Within hybrid DFT (HSE06), RbCu2I3 (space group Pnma) is found to have a computed band gap E_g of 3.51 eV.

Within r2SCAN+U, Cs₂CoO₃ (space group Cmcm, no. 63) is found to have a magnetization M of 0.00 μ_B/atom.

Ag2Al2TeS3 (space group C2) was studied in DFT (r2SCAN), where its hydrogenic donor ionization energy E_D equals 47.6 meV, its donor Bohr radius equals 18.0 angstrom and its ε_static (point-charge screening) equals 8.4.

LiCu₂O₂ (space group Pnma, no. 62) was studied in DFT (r2SCAN), where its calculated density equals 5.51 g/cm³, its decomposition energy ΔE_d (compound minus competing phases) equals -15 meV atom⁻¹ and its E_coh equals 4.11 eV atom⁻¹.

Within hybrid DFT (HSE06), paratellurite (TeO₂) is found to have a magnetization M of 0.00 μ_B/atom.

Within DFT (r2SCAN), TlTa₆₃N₆₄ (space group Fm3̄m, no. 225) (non-spin-polarized) is found to have a calculated density of 15.01 g/cm³, an E_coh of 7.27 eV atom⁻¹ and a Fermi-level density of states of 0.323 per eV per atom.

Mg₂Cd₂Te₃Se (space group Cm, no. 8) was studied in r2SCAN+rVV10, where its K_0 equals 43 GPa.

Ba₂NiO₄ (space group I4/mmm, no. 139) was studied in DFT (r2SCAN), where its K_0 equals 97 GPa.